{"formula": "UCa2Li2S6", "sg": "C2/m", "xc": "r2SCAN meta-GGA", "mean Bader charge on lithium atoms [e]": 0.91, "mean Bader charge on calcium atoms [e]": 1.52, "mean Bader charge on uranium atoms [e]": 2.19, "mean Bader charge on sulfur atoms [e]": -1.17}
{"formula": "AlGaTeO6", "sg": "P4_2nm", "xc": "r2SCAN meta-GGA", "mean Bader charge on gallium atoms [e]": 2.07, "mean Bader charge on aluminum atoms [e]": 2.60, "mean Bader charge on tellurium atoms [e]": 3.50, "mean Bader charge on oxygen atoms [e]": -1.36}
{"formula": "Hf4PTe5", "sg": "C2/m", "xc": "r²SCAN+rVV10", "mean Bader charge on hafnium atoms [e]": 1.71, "mean Bader charge on phosphorus atoms [e]": -2.11, "mean Bader charge on tellurium atoms [e]": -0.94}
{"formula": "AgIn5Ga", "sg": "C2/c", "xc": "r2SCAN meta-GGA", "mean Bader charge on silver atoms [e]": -0.47, "mean Bader charge on indium atoms [e]": 0.14, "mean Bader charge on gallium atoms [e]": -0.22}
{"formula": "UFeO4", "sg": "Pca2_1", "xc": "r²SCAN+U", "mean Bader charge on iron atoms [e]": 1.54, "mean Bader charge on uranium atoms [e]": 3.05, "mean Bader charge on oxygen atoms [e]": -1.15}
{"formula": "Rh6SrGe3Si", "sg": "P-6m2", "xc": "r2SCAN meta-GGA", "mean Bader charge on strontium atoms [e]": 1.36, "mean Bader charge on rhodium atoms [e]": -0.48, "mean Bader charge on germanium atoms [e]": 0.20, "mean Bader charge on silicon atoms [e]": 0.93}
{"formula": "RaGaBO3F2", "sg": "P6_3/m", "xc": "r2SCAN meta-GGA", "mean Bader charge on radium atoms [e]": 1.76, "mean Bader charge on gallium atoms [e]": 2.04, "mean Bader charge on boron atoms [e]": 2.42, "mean Bader charge on oxygen atoms [e]": -1.52, "mean Bader charge on fluorine atoms [e]": -0.83}
{"formula": "Ru3Sc3Ge2Si", "sg": "P-62m", "xc": "r2SCAN meta-GGA", "mean Bader charge on scandium atoms [e]": 1.58, "mean Bader charge on ruthenium atoms [e]": -0.95, "mean Bader charge on germanium atoms [e]": -1.12, "mean Bader charge on silicon atoms [e]": 0.36}
{"formula": "Co2La3Ge7", "sg": "Cmmm", "xc": "r2SCAN meta-GGA", "mean Bader charge on lanthanum atoms [e]": 1.45, "mean Bader charge on cobalt atoms [e]": -0.39, "mean Bader charge on germanium atoms [e]": -0.51}
{"formula": "IrLa2O5", "sg": "I4/m", "xc": "r2SCAN meta-GGA", "mean Bader charge on lanthanum atoms [e]": 2.18, "mean Bader charge on iridium atoms [e]": 1.51, "mean Bader charge on oxygen atoms [e]": -1.18}
{"formula": "ZnMg4Ba", "sg": "Pmma", "xc": "r2SCAN meta-GGA", "mean Bader charge on barium atoms [e]": 1.04, "mean Bader charge on magnesium atoms [e]": 0.62, "mean Bader charge on zinc atoms [e]": -3.53}
{"formula": "BaNaAs2", "sg": "Pnma", "xc": "r²SCAN+rVV10", "mean Bader charge on sodium atoms [e]": 0.80, "mean Bader charge on barium atoms [e]": 1.30, "mean Bader charge on arsenic atoms [e]": -1.05}
{"formula": "Zn2Ga3Al2", "sg": "Immm", "xc": "r2SCAN meta-GGA", "mean Bader charge on zinc atoms [e]": -0.02, "mean Bader charge on gallium atoms [e]": -0.60, "mean Bader charge on aluminum atoms [e]": 0.93}
{"formula": "TlNbV2O8", "sg": "Pnma", "xc": "r2SCAN meta-GGA", "mean Bader charge on thallium atoms [e]": 0.87, "mean Bader charge on niobium atoms [e]": 2.96, "mean Bader charge on vanadium atoms [e]": 2.28, "mean Bader charge on oxygen atoms [e]": -1.05}
{"formula": "BiIn2Zn2", "sg": "P4/mbm", "xc": "r2SCAN meta-GGA", "mean Bader charge on zinc atoms [e]": -0.09, "mean Bader charge on indium atoms [e]": 0.20, "mean Bader charge on bismuth atoms [e]": -0.23}
{"formula": "PdK2Br2Cl4", "sg": "I4/mmm", "xc": "r²SCAN+rVV10", "mean Bader charge on potassium atoms [e]": 0.88, "mean Bader charge on palladium atoms [e]": 0.92, "mean Bader charge on bromine atoms [e]": -0.37, "mean Bader charge on chlorine atoms [e]": -0.48}